Compound & Case & Method & Calculated energy gap [eV] \\
\hline
InBiS$_2$ & (100) film, ~12 Å thick, indexed on the ordered crystal's axes, outermost S replaced by Se & HSE06 & 0.00 \\